Simulation summary

crystal, case, theory, remark, in-plane IR intensity per cell (x + y) [km/mol]
amorphous SiO2 with 4.1 OH per nm², "band of the Si-O stretch of O bonded to Hf and Si (mixed with the motion of the slab's own bonds; the lower in wavenumber of 2 such; one mode per cell) at the reacting site before the step O-H* + (O)2Hf(C5H5)(NMe2)* → (O)3Hf(C5H5)* + HNMe2 (earlier: HfCp(NMe2)3 binds at O-H and loses NMe2 as HNMe2, then the grafted group loses NMe2 as HNMe2 to another O-H), 1.5 nm² cell", DFT-PBEsol, "not checked against measurements; one small patch, and a learned potential made the glass; rough, from few k-points", 1500